{"compound": "LaAl0.375Cu0.625O3", "space_group": "R-3c", "system": "configurationally random alloy", "method": "HSE06", "remark": "The cell didn't keep the structure that is given, since the atoms of one kind of site moved 0.09 Å together, so its values are those of a distorted form", "theoretical Eg [eV]": 1.88}
{"compound": "wurtzite AlN", "space_group": "P63mc", "system": "B on Al's site next to Mg on Al's site", "method": "HSE06", "remark": "shallow levels aren't counted", "maximum stable charge [e]": 1, "lowest stable charge state [e]": -1}
{"compound": "ordered CdSnSb0.5P1.5(001) slab", "space_group": "C2", "system": "outermost layer half a plane of Sb, subsurface Cd", "method": "r2SCAN+rVV10", "mean in-plane tensile surface stress [N/m]": 2.1}
{"compound": "strontium niobium oxide (Sr2Nb5O9)", "space_group": "P4/mmm", "system": "neutral Sr vacancy (V_Sr), Sr-rich", "method": "r2SCAN", "formation energy E_f [eV]": 3.06}
{"compound": "hafnium iron phosphide (HfFeP)", "space_group": "Pnma", "method": "r2SCAN", "Fe–P nearest-neighbor distance [Å]": 2.36, "Hf–P nearest-neighbor distance [Å]": 2.63}
{"compound": "ordered Cd0.25Zn0.75Te", "space_group": "P-43m", "system": "antisite Te on the Cd sublattice (Te_Cd)", "method": "r2SCAN+rVV10 with HSE06 band edges", "remark": "further charges may be stable", "300 K emission peak width (FWHM) for capture of a VBM hole by the -2 charge state [eV]": 0.31}
{"compound": "ordered Mg0.25Cd0.5Zn0.25Se", "space_group": "I-4", "system": "N substitutional on Se (N_Se)", "method": "HSE06", "trap level Et − Ev (1+/1-) [eV]": 0.43, "trap depth Ec − Et (1+/1-) [eV]": 1.80}
{"compound": "ordered Mg0.5Cd0.5Te", "space_group": "P-4m2", "system": "Li substitutional on Cd (Li_Cd)", "method": "r2SCAN+rVV10 with HSE06 band edges", "remark": "further charges may be stable", "acceptor ionization energy (0/1-) [eV]": 0.36, "trap depth Ec − Et (0/1-) [eV]": 2.01}
{"compound": "cadmium beryllium sulfide (Cd4BeS5)", "space_group": "I-4", "system": "Cl substitutional on S (Cl_S), 2c site at fractional coordinates (0, 0.5, 0.25), growth optimized for forming this defect", "method": "r2SCAN with HSE06 band edges", "energy of formation for net charge +1 with the electron chemical potential at the VBM [eV]": -1.46, "energy of formation for net charge 0 with the electron chemical potential at the VBM [eV]": 1.10, "energy of formation for net charge -1 with the electron chemical potential at the VBM [eV]": 4.23}
{"compound": "scandium aluminum fluoride (ScAl2F9)", "space_group": "P-3m1", "system": "(01-11) slab, outermost layer half a plane of F, subsurface F and ScAl2F6", "method": "r2SCAN", "occupied surface-state level above the bulk VBM [eV]": 2.33, "onset of empty surface states below the bulk CB edge [eV]": 0.44, "mean in-plane tensile surface stress [N/m]": 1.2}
{"compound": "rock-salt PbSe", "space_group": "Fm-3m", "system": "Pb on Se's site, in the growth that favours it most", "method": "r2SCAN+rVV10 with HSE06 band edges", "energy of formation for net charge +4 with the electron chemical potential at the VBM [eV]": 0.78, "energy of formation for net charge +3 with the electron chemical potential at the VBM [eV]": 1.20, "energy of formation for net charge +1 with the electron chemical potential at the VBM [eV]": 1.40, "energy of formation for net charge 0 with the electron chemical potential at the VBM [eV]": 1.73, "energy of formation for net charge -1 with the electron chemical potential at the VBM [eV]": 2.22, "energy of formation for net charge -2 with the electron chemical potential at the VBM [eV]": 2.71}
{"compound": "Al2GeO6Sr", "space_group": "C2/c", "system": "self-trapped hole polaron", "method": "r2SCAN", "polaron binding energy [eV]": 0.72, "level energy relative to the VBM (E − E_VBM) [eV]": 2.47, "lattice distortion energy [eV]": 1.75}